Calculated properties

compound  symmetry  functional  result  experimental value
TcP<sub>2</sub>O<sub>7</sub>  C2/c  r2SCAN  mass density 3.88 g/cm3; signed distance to the hull of all other phases (positive above) 8 meV per atom; E<sub>coh</sub> per atom 5.42 eV atom⁻¹  -
ThPb  I4<sub>1</sub>/amd  r2SCAN  mass density 11.85 g/cm3; signed distance to the hull of all other phases (positive above) 131 meV per atom; E<sub>coh</sub> per atom 4.73 eV atom⁻¹; electronic density of states at the Fermi level N(E<sub>F</sub>) 0.86 per eV per atom  density = 12.51 g/cm³ (tetragonal, related to α-ThSi2, X-ray density, X-ray powder diffraction)
L21 ThAu<sub>2</sub>In  -  PBEsol  mass density 13.91 g/cm3; electronic density of states at the Fermi level N(E<sub>F</sub>) 0.51 per eV per atom  -
Li<sub>6</sub>TeO<sub>6</sub>  R-3  PBE  mass density 3.21 g/cm3; signed distance to the hull of all other phases (positive above) -44 meV per atom; E<sub>coh</sub> per atom 4.17 eV atom⁻¹  -
RbNbBr3  P63/mmc  PBE  mass density 4.35 g/cm3; signed distance to the hull of all other phases (positive above) 170 meV per atom; E<sub>coh</sub> per atom 3.47 eV atom⁻¹  -
ThCr2Si2-type BaCo<sub>2</sub>As<sub>2</sub>  I4/mmm  r2SCAN  mass density 6.81 g/cm3; signed distance to the hull of all other phases (positive above) -16 meV per atom; E<sub>coh</sub> per atom 4.08 eV atom⁻¹; electronic density of states at the Fermi level N(E<sub>F</sub>) 0.59 per eV per atom  -
Cs<sub>2</sub>TiF<sub>6</sub>  P-3m1  PBE  mass density 3.95 g/cm3; signed distance to the hull of all other phases (positive above) -75 meV per atom; E<sub>coh</sub> per atom 4.80 eV atom⁻¹  density = 4.1 g/cm³
Na<sub>3</sub>ZnMnO<sub>5</sub>  P2<sub>1</sub>  r2SCAN  mass density 3.23 g/cm3; signed distance to the hull of all other phases (positive above) 52 meV per atom; E<sub>coh</sub> per atom 3.97 eV atom⁻¹  -